Within HSE06, Rb$_{2}$PdF$_{2}$IBr (Pm, No. 6) (remark: doubtful: it includes the strain energy of another functional's geometry) is found to have an energy of mixing from Rb2PdF2Br2 and Rb2PdF2I2 in the Pmm2 structure of 0.778 meV/atom.